First-principles data

formula & space group & system & method & calculated VBM–CBM gap [eV] & measured \\
\hline
Rb$_{2}$Pt$_{3}$Se$_{4}$ & #69 & - & RS-DDH & 2.18 & - \\
HfTaAl & #46 & lattice fixed to that of HfTaGa & LDA & 0.00 & - \\
BaHSBr & #186 & - & PBEsol & 3.59 & - \\
CuGaS$_{2}$ & #122 & lattice fixed to that of CuInS$_{2}$ & HISS & 2.12 & unstrained CuGaS2 (chalcopyrite, I-42d): band gap 2.4 eV (direct) \\
TlHfS$_{2}$Cl & #11 & - & MS2 & 1.59 & - \\
ZrAg5O3 & P31m & - & PBEsol+SOC & 0.00 & - \\
InGa$_{3}$Sb$_{3}$As & #25 & - & r²SCAN & 0.00 & - \\
TiRhAg2 & I4/mmm & at 1.5 GPa & HSE06 & 0.00 & - \\
O & #63 & at 3 gigapascals & HSE06+D3 & 2.07 & - \\
Na$_{2}$LiInBr$_{6}$ & #146 & - & RS-DDH & 5.41 & - \\
Hg2Zn4S3Se3 & P3m1 & - & HSE06 & 1.50 & - \\
ordered In$_{0.5}$Ga$_{0.5}$Se & #166 & - & WC & 0.00 & - \\
ordered HgSe$_{0.75}$Te$_{0.25}$ & #8 & - & PBEsol & 0.00 & - \\
SrCaAg$_{4}$S$_{4}$ & #12 & lattice fixed to that of BaCaAg$_{4}$S$_{4}$ & DD-RSH-CAM & 2.16 & - \\
ordered Sn$_{0.5}$Ge$_{0.5}$O & #129 & - & HSE06 & 1.25 & - \\
AgCd$_{2}$AlTe$_{4}$ & #121 & at 1.5 gigapascals & HSE06 & 1.88 & - \\
YSc3O6 & R-3 & - & r2SCANh & 5.66 & - \\
ordered Ta$_{1.5}$Nb$_{0.5}$Ru & #38 & - & HSE06 & 0.00 & - \\
Sc2In2YN5 & C2/m & - & HISS & 3.09 & - \\
In$_{2}$GaAlAs$_{3}$P & #8 & (001) plane strained biaxially by +2%, remaining dimensions unchanged & DD-RSH-CAM & 1.05 & - \\
AgAuBr$_{3}$Cl & #9 & - & r2SCAN+D3(BJ) & 0.35 & - \\
Cd$_{2}$OSe & #43 & lattice fixed to that of Mn$_{2}$OSe & HSE06 & 1.29 & - \\
ordered SnSe$_{0.2}$Te$_{0.8}$ & #12 & - & optB88-vdW & 0.00 & - \\
SrO$_{2}$ & #15 & - & AM05 & 2.83 & - \\